First-principles data

## PbBi3 (R-3m)
r2SCAN+rVV10 results
K_0: 39 GPa

## CaAg2GeTe4 (I-42m)
r²SCAN results
average volume per atom: 33.9 A^3/atom

## rhombohedral As1 I2 La2 (R-3m)
Meep, on r2SCAN results
wire-grid polarisation extinction ratio for 193 nm light: 29.0 dB
TM transmittance of the wire-grid polarizer at 193 nm: 27 %

## triclinic O5 Ti1 W1 (P-1)
r2SCANh results
ε_s: 35.0